Q: What does MS1 give for trigonal Ni₃Co₂Cu (space group P3̄m1, no. 164) (with the lattice vectors of Ti₃Co₂Cu)?
A: The density of electronic states g(E) within roughly 0.2 eV on either side of the Fermi level is 1.171 states/eV per atom, the spin polarization around the Fermi energy is -67.22 % and the maximum spin magnetic moment on a single atom is 2.115 μB.

Task: estimate the HSE result for tetragonal TaW₅Nb₂ (space group I4/mmm, no. 139).
Answer: density of electronic states g(E) within roughly 0.2 eV on either side of the Fermi level 0.445 states/eV per atom

Q: What does r2SCAN+rVV10 give for PbTe2 (space group I4/mcm) (+4.5% shear strain between [110] and [001])?
A: The density of electronic states g(E) within roughly 0.2 eV on either side of the Fermi level is 0.062 states/eV per atom.

Task: estimate the GGA-PBEsol result for orthorhombic BaSrPt₂Ge₆ (space group Amm2, no. 38) (uniaxial strain ∥ [001]: -1.5%, transverse dimensions constant).
Answer: density of electronic states g(E) within roughly 0.2 eV on either side of the Fermi level 0.319 states/eV per atom, ΔE vs. the undeformed cell 2.110 meV per atom and tension-positive uniaxial stress -2.251 GPa